Within DFT (PBE), a 2D sheet of Sn2PbGeSe4 (remark: doubtful) is found to have an IP of 4.4 eV.
Li3N-type trisodium nitride was studied in SCAN, where its D(E) averaged from about 0.4 eV below to about 0.4 eV above EF equals 0.113 states/eV per atom.
hexagonal YPdAl [P-62m] was studied in DFT (PBE), where its enthalpy of formation equals -0.9 eV per atom.
Within DFT (PBEsol), tetragonal SnSb (tin antimonide) [I-4m2] is found to have a D(E) averaged from about 0.2 eV below to about 0.2 eV above EF of 0.513 states/eV per atom.
Within DFT (LDA), a sheet of BN [P-6m2] (1 layer) is found to have an IP of 6.2 eV.
Within DFT (PBE), the (0001) surface of beta-Si3N4 [P63/m] (4.4 Å film) is found to have an EA of 4.6 eV. Experiment gives Si3N4 (amorphous) an electron affinity of 2.1 eV.
Within DFT (r2SCAN), germanium incorporated on the antimony sublattice in orthorhombic zinc monoantimonide [Pbca] (1 of 16 replaced) is found to have a length of lattice vector a of 6.180 angstrom, a unit-cell parameter b of 7.712 angstrom, a unit-cell parameter c of 8.090 angstrom, an average distance from the dopant site to its 5 nearest neighbors of 2.562 angstrom and a volumetric strain based on volume per atom of -1.426 %.
Within MACE-MPA-0 (machine-learned potential), monoclinic In4Ga2P3As3 [Cm] is found to have an enthalpy of formation of -0.3 eV per atom.
Phosphorus incorporated on the sulfur sublattice (next to 2 Sn and 1 Zr) in monoclinic ZrSnS4 [P2/m] (doped with 25% phosphorus) was studied in DFT (r2SCAN), where its theoretical HOMO-LUMO gap equals 0.000 eV.
A neutral selenium vacancy (next to 2 Bi and 4 Sb) in a sheet of BiSb3Se2Te4 (calculated in a cell of 20 atoms) was studied in DFT (PBE), where its IP equals 4.5 eV.
Within DFT (PBEsol), the (100) surface of TiVO4 [Cmmm] (12.9 Å film) is found to have a surface energy σ of 0.4 J m-2.
Within DFT (PBEsol), boron incorporated on the silicon sublattice (site 3 of 3) in monoclinic ordered Sn0.125Si0.375Ge0.5 [C2] (1 of 12 replaced) is found to have a substitution energy of 0.8 eV.
ZnCdO2 [P-4m2] was studied in hybrid DFT (HSE06), where its theoretical VBM–CBM gap equals 1.4 eV.
rhombohedral TiBiRu2O6 [R3] was studied in MACE-MPA-0 (machine-learned potential), where its shear modulus (VRH average) equals 22.19 GPa, its E_Hill equals 64.01 GPa, its ω_max(Γ) of the simulation cell equals 555.9 1/cm, its Poisson's ratio (Voigt–Reuss–Hill average) equals 0.443, its longitudinal sound velocity vl (polycrystalline) equals 5.260 km/s and its aggregate shear-wave velocity VS equals 1.688 km/s.
Al substituting for Ge (6-fold site) in Ge3Si3N8 [Imm2] (1 in 6) was studied in DFT (LDA) (remark: doubtful: it includes the strain energy of another functional's geometry), where its substitution energy equals -1.4 eV.
a (10-10)-oriented wurtzite zinc monoselenide surface [P63mc] (10.3 Å thin film) was studied in DFT (PBEsol), where its ⟨dNN⟩ equals 2.390 angstrom, its film thickness (nucleus to nucleus) equals 8.463 angstrom and its shortest interatomic distance d_min equals 2.324 angstrom.